Computed values

| Crystal | Symmetry | System | expt. | Functional | Remark | Result |
|---|---|---|---|---|---|---|
| MoSeS (molybdenum sulfoselenide) | P-3m1, No. 164 | As incorporated on the S sublattice | - | the study of a defect (r2SCAN+rVV10, against HSE06's band edges) | - | defect formation enthalpy at mid-gap EF under the growth conditions most favourable to the defect 0.30 eV |
| PbZrF6 (lead hexafluorozirconate) | C2/m, No. 12 | (111) face | - | DFT-r2SCAN | - | E_surf 0.4 J m⁻² |
| Sr2CoCrO6 | Cm | - | - | r2SCAN+U | - | net magnetization 0.0 μB/atom |
| C8O4Se2 | Pnnm | (021) surface | - | r2SCAN+rVV10 | - | E_surf 0.2 J m⁻² |
| (101)-oriented S2Sc3Se2 surface | C2/m, No. 12 | - | - | DFT-PBEsol | - | E_surf 0.6 J m⁻² |
| Li4Pr3Sn4 | Immm | - | - | DFT-r2SCAN | - | density ρ 5.76 g cm⁻³; formation energy ΔEcp relative to the most competing phases -20 meV/atom; D(EF) 0.23 per eV per atom |
| CrNb4S8 | P63/mmc | - | - | DFT-r2SCAN | - | formation energy from the elements -1.3 eV/atom |
| Lu2O13Te5 | P-1, No. 2 | - | - | r2SCAN+D4 | - | calculated band gap 3.4 eV |
| FeB2 (iron diboride) | Pnma, No. 62 | (210) face | - | RPBE | on (210), next to B and Fe | DFT-RPBE N2 dissociation barrier starting from the gas-phase molecule 1.46 eV; RPBE energy of N2 fragments coadsorbed on neighboring sites -0.46 eV |
| Cs16F15Se | Fm-3m, No. 225 | - | - | DFT-r2SCAN | - | density ρ 5.07 g cm⁻³; cohesive energy per atom 3.43 eV/atom |
| (111)-oriented Ga2NbZn surface | P4/mmm, No. 123 | - | - | r2SCAN+rVV10 | - | E_surf 0.9 J m⁻² |
| LN-type zinc tin trioxide | - | - | band gap = 3.4 eV | evGW0 | - | calculated band gap 3.8 eV |
| (101)-oriented CCrV surface | P21212, No. 18 | - | - | DFT-r2SCAN | - | E_surf 2.8 J m⁻² |
| (10-17)-oriented N4Ti5 surface | R-3m, No. 166 | - | - | DFT-r2SCAN | - | E_surf 1.7 J m⁻² |
| Y7TaPd40Sn8 | I4/mmm | - | - | DFT-PBEsol | - | average volume per atom 17 Å³/atom |
| O4PuSc | R-3m, No. 166 | - | - | DFT-r2SCAN | - | max. atomic moment 2.81 μB; magnetization 0.50 T; energy change from FM to the most stable non-FM ordering 3 meV per magnetic atom |
| CN2OSr2 | R-3m, No. 166 | - | - | r2SCAN+rVV10 | - | formation energy from the elements -1.7 eV/atom |
| Fe5Ga3Ge2 | Cmcm, No. 63 | - | - | DFT-r2SCAN | - | max. atomic moment 2.51 μB; magnetization 0.00 T; absolute value of the spin polarization at EF 0.00 %; energy change from FM to the most stable non-FM ordering -13 meV per magnetic atom |
| Sc6Se5Si | C2/m, No. 12 | - | - | DFT-HSE06 | - | calculated band gap 0.0 eV |
| (010)-oriented Cu2Ga3Nd3 surface | Cmcm, No. 63 | - | - | RPBE | - | DFT (RPBE) adsorption energy for H* -0.25 eV |
| Mg2Al2Se5 | P-3m1 | - | - | G0W0@r2SCAN | - | calculated fundamental band gap from G₀W₀ 2.79 eV |
| MnPt2Se6 | P-31m, No. 162 | - | - | r2SCAN+rVV10 | - | density ρ 8.03 g cm⁻³; formation energy ΔEcp relative to the most competing phases 23 meV/atom; cohesive energy per atom 4.05 eV/atom; D(EF) 0.18 per eV per atom |
| RaSe3Ta | P63/mmc, No. 194 | - | - | r2SCAN+rVV10 | - | elongation of the equilibrium crystal shape 1.75; flatness of the equilibrium crystal shape 1; Wulff area ratio A_{hkl}/A_total for the dominant form 61 %; Wulff-shape surface energy Σγ_hkl A_hkl/ΣA_hkl 0.49 J m⁻²; formation energy at a particle size of 5 nm -1.420 eV/atom; Wadell sphericity of the Wulff polyhedron 0.89 |
| Nb5Sn | P-3m1 | (01-11) surface | - | DFT-r2SCAN | - | E_surf 2.1 J m⁻² |